With r2SCAN, we obtain for Rb₂PtC₄N₄ [No. 74] an average net Bader charge per Rb atom of 0.90 e, an average net Bader charge per Pt atom of 0.63 e, an average net Bader charge per C atom of 0.85 e and an average net Bader charge per N atom of -1.46 e.
With r2SCAN, we obtain for Li₃GaB₂O₆ [No. 2] an average net Bader charge per Li atom of 0.90 e, an average net Bader charge per Ga atom of 1.97 e, an average net Bader charge per B atom of 2.42 e and an average net Bader charge per O atom of -1.58 e.
With r²SCAN+rVV10, we obtain for Th₂RbSe₆ [No. 71] an average net Bader charge per Rb atom of 0.82 e, an average net Bader charge per Th atom of 2.23 e and an average net Bader charge per Se atom of -0.88 e.
With r2SCAN, we obtain for Ag₇TeSe₃ [No. 8] an average net Bader charge per Ag atom of 0.29 e, an average net Bader charge per Te atom of -0.30 e and an average net Bader charge per Se atom of -0.58 e.
Calculations on RbAlW2O8 [P-3m1] with r2SCAN yield an average net Bader charge per Rb atom of 0.90 e, an average net Bader charge per Al atom of 2.62 e, an average net Bader charge per W atom of 2.98 e and an average net Bader charge per O atom of -1.18 e.
Calculations on Co₂NpGe₂ [No. 139] with r2SCAN yield an average net Bader charge per Np atom of 1.49 e, an average net Bader charge per Co atom of -0.25 e and an average net Bader charge per Ge atom of -0.50 e.
With r²SCAN+U+rVV10, we obtain for Mn₅PbBr₁₂ [No. 12] an average net Bader charge per Pb atom of 1.17 e, an average net Bader charge per Mn atom of 1.35 e and an average net Bader charge per Br atom of -0.66 e.
With r²SCAN+rVV10, we obtain for TiK₂TeS₂ [No. 63] an average net Bader charge per K atom of 0.82 e, an average net Bader charge per Ti atom of 1.74 e, an average net Bader charge per Te atom of -1.07 e and an average net Bader charge per S atom of -1.16 e.
Calculations on CuNiHfSc [No. 216] with r2SCAN yield an average net Bader charge per Sc atom of 1.53 e, an average net Bader charge per Hf atom of 1.35 e, an average net Bader charge per Ni atom of -1.59 e and an average net Bader charge per Cu atom of -1.29 e.
Calculations on C₈H₂₄Ge₂InP [No. 2] with r²SCAN+rVV10 yield an average net Bader charge per In atom of 1.15 e, an average net Bader charge per Ge atom of 1.40 e, an average net Bader charge per C atom of -0.44 e, an average net Bader charge per P atom of -0.92 e and an average net Bader charge per H atom of 0.02 e.
With r²SCAN+rVV10, we obtain for ThCe₂Ca₃As₆ [No. 12] an average net Bader charge per Ca atom of 1.44 e, an average net Bader charge per Ce atom of 1.67 e, an average net Bader charge per Th atom of 2.00 e and an average net Bader charge per As atom of -1.61 e.
With r2SCAN, we obtain for SnMn₂Ti₂ [No. 65] an average net Bader charge per Ti atom of 1.09 e, an average net Bader charge per Mn atom of -0.66 e and an average net Bader charge per Sn atom of -0.87 e.
With r²SCAN+U, we obtain for FeCoSr₄O₈ [No. 65] an average net Bader charge per Sr atom of 1.60 e, an average net Bader charge per Co atom of 1.73 e, an average net Bader charge per Fe atom of 1.97 e and an average net Bader charge per O atom of -1.26 e.
Calculations on SrPd2GaSb [P4/nmm] with r2SCAN yield an average net Bader charge per Sr atom of 1.42 e, an average net Bader charge per Pd atom of -0.75 e, an average net Bader charge per Ga atom of 0.24 e and an average net Bader charge per Sb atom of -0.15 e.
Calculations on Ir2NbGa [I4/mmm] with r2SCAN yield an average net Bader charge per Ir atom of -1.02 e, an average net Bader charge per Nb atom of 1.54 e and an average net Bader charge per Ga atom of 0.50 e.
Calculations on PtRb₂Br₄ [No. 139] with r²SCAN+rVV10 yield an average net Bader charge per Rb atom of 0.85 e, an average net Bader charge per Pt atom of 0.30 e and an average net Bader charge per Br atom of -0.50 e.